Simulation summary

C3H5Br5NNb in No. 33 was studied in HISS, where its computed smallest direct gap equals 3.078 eV. Within evGW0@r²SCAN, CsLiZrF6 in No. 149 ((0001) biaxial strain, ε = -1.5%) is found to have a computed smallest direct gap of 11.05 eV. Within PBEsol, GaSeF in No. 12 is found to have a computed smallest direct gap of 2.092 eV. scheelite-type KTcO4 in I41/a (+1.6% biaxial strain in the (001) plane) was studied in HSE06, where its computed smallest direct gap equals 4.798 eV. Within HSE06, CsNaInBi in No. 160 is found to have a computed smallest direct gap of 0.987 eV and a hole mass (harmonic mean over directions) of 0.359 m_e. Within HSE06, Ba4SnGe3O12 in No. 1 is found to have a computed smallest direct gap of 4.754 eV. Cu2B2S3Se in No. 7 (-3% axial strain in the [100] direction) was studied in HLE16, where its computed smallest direct gap equals 2.700 eV. Ba6SSe3Te2 in No. 12 ((100) biaxial strain, ε = -1.6%) was studied in WC, where its computed smallest direct gap equals 2.003 eV. Sn3P4 in No. 215 ((111) biaxial strain, ε = +0.8%) was studied in r²SCAN, where its computed smallest direct gap equals 1.137 eV. AgLi2IrH6 in No. 164 ((0001) biaxial strain, ε = -1%) was studied in HSEsol, where its computed smallest direct gap equals 3.631 eV. Within N12, GaAl2B2As5 in R3m is found to have a computed smallest direct gap of 0.388 eV. Within HSE06, BeMg2Te3 in Cmc21 is found to have a computed smallest direct gap of 3.511 eV and a median energy of the optical transitions of 5.777 eV.